According to r²SCAN, Cu₂HgO₄ (space group I4₁/amd) has a VB1–VB2 splitting of 0.00 eV.
According to r2SCAN+rVV10, Cs₃PmBi₂Te₆ (space group C2/m) has a VB1–VB2 splitting of 0.00 eV.
According to r²SCAN, Sr₂BiRhO₆ (space group C2/m) has a VB1–VB2 splitting of 0.29 eV.
According to r2SCAN+rVV10, C12H11BrN2O (space group P-1) has a VB1–VB2 splitting of 0.13 eV.
At the r2SCAN+rVV10 level, Li₂SrHfCl₈ (space group P1̄) shows a VB1–VB2 splitting of 0.13 eV.
At the r²SCAN level, CsHSeO₄ (space group P2₁/c) shows a VB1–VB2 splitting of 0.00 eV.
According to r2SCAN+rVV10, CsHBrCl (space group Ima2) has a VB1–VB2 splitting of 0.09 eV.
At the r2SCAN+rVV10 level, C₁₀H₁₈N₈O₁₄U (space group P1̄) shows a VB1–VB2 splitting of 0.05 eV.
According to r²SCAN, LuMoO₄Br (space group P1̄) has a VB1–VB2 splitting of 0.48 eV.
At the r²SCAN level, Ba₄BiScTi₄O₁₅ (space group Cmmm) shows a VB1–VB2 splitting of 0.00 eV.
At the r2SCAN+rVV10 level, Fr₂LiLuI₆ (space group Fm3̄m) shows a VB1–VB2 splitting of 0.00 eV.
According to r2SCAN+rVV10, Cs₂AuBr₇ (space group I4/mmm) has a VB1–VB2 splitting of 0.00 eV.
According to r²SCAN, Al₁₀Si₂O₁₉ (space group Pm) has a VB1–VB2 splitting of 0.32 eV.
According to r2SCAN+rVV10, C₈H₅BrCl₃N₃ (space group P2₁/m) has a VB1–VB2 splitting of 0.00 eV.
According to r²SCAN, La₂(SeO₄)₃ (space group C2/c) has a VB1–VB2 splitting of 0.00 eV.
According to r2SCAN+rVV10, LiAgPo (space group F4̄3m) has a VB1–VB2 splitting of 0.00 eV.
According to r²SCAN, BaIn2Si3O10 (space group P21/m) has a VB1–VB2 splitting of 0.00 eV.
According to r²SCAN, Li₃In(BO₃)₂ (space group P2₁/c) has a VB1–VB2 splitting of 0.00 eV.
According to r²SCAN, Ba₃(BH₄)₃(BO₃) (space group Cmc2₁) has a VB1–VB2 splitting of 0.00 eV.
At the r2SCAN+rVV10 level, KTlCdCl₆ (space group P312) shows a VB1–VB2 splitting of 0.00 eV.
At the r²SCAN level, Ga(SO4)(OH) (space group C2/c) shows a VB1–VB2 splitting of 0.15 eV.
According to r²SCAN, Sr₃Ir₂H₁₂ (space group P3̄m1) has a VB1–VB2 splitting of 0.00 eV.
According to r2SCAN+rVV10, NaAgPbBr4 (space group Imma) has a VB1–VB2 splitting of 0.11 eV.
According to r2SCAN+rVV10, NaLi₂InBr₆ (space group R3) has a VB1–VB2 splitting of 0.00 eV.
According to r2SCAN+rVV10, C₁₄H₁₃BrClN₃O₃ (space group P1̄) has a VB1–VB2 splitting of 0.10 eV.
At the r²SCAN level, Ba₃Ti₄Ta₄O₂₁ (space group C2/c) shows a VB1–VB2 splitting of 0.00 eV.
According to r2SCAN+rVV10, BaMgSiSe4 (space group P21/m) has a VB1–VB2 splitting of 0.69 eV.
At the r2SCAN+rVV10 level, KAlSnS4 (space group I-4) shows a VB1–VB2 splitting of 0.00 eV.
According to r2SCAN+rVV10, RbI₂Br (space group Cm) has a VB1–VB2 splitting of 0.20 eV.
According to r2SCAN+rVV10, C₁₂H₁₁N₃O (space group P2₁) has a VB1–VB2 splitting of 0.04 eV.
At the r2SCAN+rVV10 level, Ba2GeTe4 (space group Ama2) shows a VB1–VB2 splitting of 0.00 eV.
According to r²SCAN, LaSbS₃ (space group Pnma) has a VB1–VB2 splitting of 0.00 eV.